First-principles data

As3Cd4Cs(0 0 1) surface (P4/mmm, no. 123) was studied in r2SCAN, where its surface energy equals 0.23 J/m2. Ag2GaInS4 (I-4, no. 82) was studied in AMSET without the carriers' screening of phonons (r²SCAN's bands fitted to HSE06's, with spin-orbit coupling), where its relative contribution of polar optical phonons to electron scattering in the pure crystal at 900 K equals 92 %, its AMSET peak σS² along the most favourable axis divided by σS² along the least favourable axis at equal n-type doping and 900 K equals 1.0, its maximum n-type power factor along the best axis at 900 K (AMSET) equals 5.0 μW/(cm K²), its electrical conductivity σ calculated with AMSET for 10¹⁹ cm⁻³ electron doping at 900 K equals 80 S/cm and its AMSET-calculated mobility at 900 K for an electron concentration of 10¹⁹ cm⁻³ equals 50 cm²/Vs. PtSiY2 (Amm2, no. 38) was studied in r2SCAN, where its formation energy from the elements equals -1.12 eV atom⁻¹. Within r2SCAN, Ca2Ga4O18Si5 (Cccm, no. 66) is found to have an atomic volume of 15.0 Å³/atom. MgTi4N5 (Immm) was studied in PBEsol, where its electrical resistivity at 300 K equals 27.0 μΩ·cm. Within r2SCAN, SnTc2Ti3 (P4/mmm, no. 123) is found to have a compression modulus of 172 GPa. zircon-type hafnium orthosilicate (temperature: 300, grain: 20, mass of: Hf, mass: 91.2) was studied in Boltzmann equation in r²SCAN, with Hf's mass set to 91.2, where its directionally averaged κL at 300 K from the r2SCAN phonon BTE with one element's mass altered equals 22.97 W/m-K, its maximum directional κL at 300 K from the r2SCAN phonon Boltzmann transport equation with one element's mass modified equals 25.28 W/m-K, its lattice thermal conductivity along the least conductive direction at 300 K (BTE, r2SCAN, one element's atomic mass modified) equals 21.82 W/m-K, its ratio of κph along the most conductive direction to that along the least conductive at 300 K with one element assigned a different mass (Boltzmann transport, r²SCAN meta-GGA) equals 1.16, its mean phonon thermal conductivity of the isotopically pure crystal at 300 K from the Boltzmann transport equation in r2SCAN, with the mass of one element altered equals 23.11 W/m-K and its r²SCAN BTE mode-averaged phonon linewidth normalized by frequency at 300 K with mass substitution on one element equals 0.87 %. InSbSe (Pnma, no. 62) (temperature: 600, bands: hse06, doping: 19) was studied in r²SCAN's bands fitted to HSE06's (with spin-orbit coupling), where its Eg used (HSE06+SOC, < 0 for band overlap) equals 1.39 eV.